r2SCAN+rVV10 gives bare 2×1-reconstructed diamond(100), dimers symmetric, following fluorine adsorption to 7.9 × 10¹⁴ cm⁻² (1.01 nm² slab cell) (remark: from a provisional projection; r2SCAN+rVV10's magnetism here may be an artefact) an initial-state average ICOHP of the back bonds to C left unbroken, for surface C that gains 1 added F neighbors of -12.84 eV and a mean ICOHP per intact C–C back bond in the modified surface, surface C carrying 1 added F of -10.30 eV.

r2SCAN+rVV10 gives 4H-SiC(0001), with one H on each top Si atom, after adsorbing 6.1 H per nm² (0.98 nm² slab cell) (remark: a rebuilt layer, which a real surface needn't reach; from a provisional projection; on the hexagonally stacked one of this polytype's two terraces) a mean ICOHP of the intact Si–C back bonds before modification, for surface Si bonded to 1 H of the added atoms of -7.13 eV and a ⟨ICOHP⟩ of intact Si–C backbonds, after modification, surface Si with 1 added H of -7.23 eV.